Simulation summary

Within r²SCAN+rVV10, the tetragonal (P42/nmc) phase of ZrO2 doped with Be on 3.12% of cation sites, with 1.56% of the O sites vacant for charge compensation (stress-free, one quasi-random Zr31BeO63 cell) (remark: not checked against measurements; the cell is held, and may deform if free) is found to have a mean optical permittivity of 5.01.

Within HSE06 on r²SCAN geometries, an O atom (bonded to 1 In and 2 Ga at 1.83 to 2.28 Å) in amorphous InGaZnO4 of low density (5.24 g/cm³) (defect-free, quenched sample 7) (remark: such values missed their lab check; a learned potential made the glass) is found to have a quadrupole coupling C_Q of ¹⁷O of -4.59 MHz.

Within r²SCAN+rVV10, the reaction O-H* + Hf(NEt2)4 → O-Hf(NEt2)3* + HNEt2 (first ligand exchange) on hydroxylated α-Al2O3(0001), with 15.3 bridging OH per nm² (1.37 nm² cell) is found to have a H-N distance at the transition state (a bond that the reaction forms) of 1.22 Å, a Hf-O distance at the transition state (a bond that the reaction forms) of 2.25 Å, a O-H distance at the transition state (a bond that the reaction breaks) of 1.33 Å, a Hf-N distance at the transition state (a bond that the reaction breaks) of 2.28 Å and a lower bound on the transition state's imaginary frequency of 524 cm-1.

gaseous Ti(iPr)(OMe)3⁻ (doublet, anion of: isopropyltrimethoxotitanium) was studied in ωB97X-D3(BJ), where its Ti-C distance (center to ligand) equals 2.180 Å, its shortest Ti-O distance (center to ligand) equals 1.900 Å, its longest Ti-O distance (center to ligand) equals 1.928 Å, its smallest C-Ti-O angle equals 103 degrees, its largest C-Ti-O angle equals 106 degrees and its smallest O-Ti-O angle equals 108 degrees.

Within r2SCAN meta-GGA, Zr_i diffusion in α-quartz SiO2 (space group P3_221, #154) (path: the lowest for long-range travel along one line, charge +2) (remark: not checked against measurements) is found to have a migration barrier of 0.42 eV and a migration volume (positive if pressure raises the barrier) of 6.8 Å³.

Within HSE06 ΔSCF on r²SCAN geometries, an O atom (neighbours Ga at 1.92 Å (which has 5 O), Ga at 2.05 Å (5 O), In at 2.40 Å (7 O), In at 2.44 Å (6 O)) in amorphous In-Ga-Zn oxide (In:Ga:Zn = 2:1:2) (defect-free, quenched sample 1) (remark: not checked against measurements; a learned potential made the glass) is found to have a core-level O 1s binding-energy shift (relative to its element's mean in the defect-free film) of -0.46 eV.

Within r2SCAN meta-GGA, a Zn atom (bonded to 4 O; 3.46 Å from the defect) (the higher in shift of 2 such) at an O vacancy holding one H (charge +1; as H on metal; the missing O was bonded to 2 In and 1 Zn; nearest metals Zn at 1.8 Å, In at 2.1 Å, Zn at 2.7 Å, In at 2.7 Å and Zn at 2.9 Å) in amorphous oxide of In and Zn in the atomic ratio 1:3 (remark: not checked against measurements; a learned potential made the glass; includes a lasting rearrangement of the glass; without the cell's charged background, about 0.2 eV higher per unit of positive charge; with the core hole its sign may differ) is found to have an initial-state Zn 1s binding-energy shift (relative to its element's mean in the defect-free film) of 0.30 eV and an initial-state Zn 1s binding-energy shift (relative to the same atom without the defect) of 0.11 eV.

Within CCSD(T)//ωB97X-D3(BJ), the gas-phase ion-pair process e⁻ + InF(OH)2 → InF(OH)⁺ + OH⁻ + e⁻ (remark: not checked against measurements) is found to have a thermochemical threshold energy at 0 K of 10.11 eV.

Within r²SCAN+rVV10, lutetium-doped wurtzite GaN (8.33% of cation sites) ((0001) film at +1% biaxial strain, one quasi-random Ga44Lu4N48 cell) is found to have an effective coordination number of Ga of 4.0, a mean bond length of Ga of 1.960 Å, an effective coordination number of Lu of 4.0, a mean bond length of Lu of 2.156 Å, an effective coordination number of N of 3.9 and a mean bond length of N of 1.969 Å.

thermal ALD of RhAl on Al/Rh-terminated RhAl(110) from [RhCl(PF3)2]2, then AlH3(N(CH3)3) (doses: 10 Pa for 2 s then 100 Pa for 10 s, with 5 s purges) was studied in a mean-field microkinetic model on r²SCAN+rVV10//rev-vdW-DF2 (worse than guessing on published processes) (remark: this model missed its lab check; growth from the precursor alone may be false; unlimited, CVD-like growth from an endless supply of gas, off the film's composition, with solid C favoured; the amount may depend on the film's assumed reach; the co-reactant alone keeps depositing its own metal), where its net Al growth per cycle (300 °C) equals 11000 atoms/nm² and its net Rh growth per cycle (300 °C) equals 32 atoms/nm².

The H interstitial in wurtzite BeO (space group P6_3mc, #186) (charge +1, no free-carrier scattering, 1e20 defects/cm³, averaged over directions) was studied in PBEsol (partly with r²SCAN force constants) + T-matrix and Boltzmann transport (remark: the same calculation in r2SCAN missed its lab check on dopants that give free carriers; the defect's scattering is probably a little low; rough, as an atom is too loosely held to be harmonic), where its lattice thermal conductivity at 200 K equals 241 W/(m K), its lattice thermal conductivity at 400 K equals 139 W/(m K) and its lattice thermal conductivity at 600 K equals 98.3 W/(m K).

a C vacancy near the SiO2/4H-SiC interface, with SiO2 on both polar faces (3.8 Å into the 4H-SiC from interface 1, the Si face, (0001), of 4H-SiC against SiO2, at a site bonded to 4 Si, Fermi level at the VBM of 4H-SiC, against graphite) was studied in HISS (remark: one site in one model; not checked against measurements), where its formation energy (charge +2) equals 1.56 eV, its formation energy (charge +1) equals 3.29 eV, its formation energy (charge 0) equals 5.24 eV, its formation energy (charge -1) equals 8.27 eV and its formation energy (charge -2) equals 11.30 eV.